clean Pd(111) surface, Cl atom (bonded to 3 Pd of the surface; one of 2 alike) of reacted Si2Cl6 (split into Cl3Si (on Pd), 2 × Cl (on Pd) and ClSi (on Pd)), adsorbed at an areal density of 0.95/nm²
functional: r2SCAN+rVV10
remark: other products may be lower
min. Cl-Pd bond length (to surface): 2.42 Å
maximum Cl–Pd bond distance to the substrate: 2.53 Å
height relative to the topmost heavy atom of the surface before adsorption: 1.9 Å